First-principles data

rev-vdW-DF2 with spin-orbit coupling gives an AP-stacked heterobilayer of GaSe-structured AlSe over SnS$_{2}$ with the AbC BaaB stacking sequence (site letters run upward, cations lowercase and anions uppercase, layers constrained to equal in-plane lattice constants) (remark: not checked against measurements) a calculated band gap of 0.55 eV.